[ωB97X-D3(BJ)] reaction of WO(OH)3F with H2O to form WO(OH)4 and HF in the gas phase: r_W–O (new bond in product 1) = 1.90 angstrom, MBO(W–O) for the new bond in the first product = 1.10, partial atomic charge (Hirshfeld) on W in product 1 = 0.90 e, r_H–F (new bond in product 2) = 0.93 angstrom, H-F Mayer BO (bond formed, product 2) = 0.97
[r²SCAN+rVV10] θ-TaN(0001), with a full layer of NH in the places of the next N, Hf atom (in C6H18HfN3; bonded to 3 N, and to 3 N of the surface) of the adsorbed product of the step N-H* + Hf(NMe2)4 → N-Hf(NMe2)3* + HNMe2, 1.12 nm⁻² coverage (remark: an idealized termination; the program warned about the relaxation's electronic state; the product may have lower forms): shortest Hf-N bond distance = 2.10 angstrom, maximum Hf–N bond length = 2.13 angstrom, shortest Hf(adsorbate)–N(surface) bond length = 2.16 angstrom, length of the longest bond from hafnium to surface nitrogen = 2.46 angstrom, height relative to the topmost heavy atom of the surface before adsorption = 1.7 angstrom
[DFT-PBEsol] 3C-Ag, Zn–vacancy pair, most stable configuration on the diffusion path (remark: a rival form or path lies close; this method missed its lab check): lowest eigenvalue of the elastic dipole tensor (positive for lattice expansion) = -6.1 eV, P_2, elastic dipole tensor eigenvalue with P_1 ≤ P_2 ≤ P_3 (positive for expansion) = -6.0 eV, largest eigenvalue of the defect force-dipole tensor (positive when the defect expands the lattice) = -6.0 eV
[PBEsol ΔSCF on r²SCAN+rVV10 geometries] bare β-Ga2O3(010), surface Ga atom (bonded to 3 O, and to Cl of the adsorbate; 0.2 Å below the adsorbate-free surface's top heavy atom) beside intact adsorbed SiMe3Cl, coverage 0.73 per nm² (remark: its lab check passed, but had no case like this; the surface is metastable, as it has a lower form; at best metastable, as a reacted form is lower): Ga 2p3/2 binding energy shift relative to the substrate peak = 0.25 eV